Q: What does DFT (PBEsol) give for cubic zinc selenide (under biaxial strain of +1% in the (001) plane, other dimensions fixed)?
A: The energy relative to the unstrained cell is 1.695 meV/atom and the mean in-plane stress, positive in tension is 1.366 GPa.